First-principles data

We ran DFT (r2SCAN) on Y<sub>2</sub>IrSn<sub>4</sub> in Amm2, no. 38 and found that its theoretical band gap is 0.00 eV.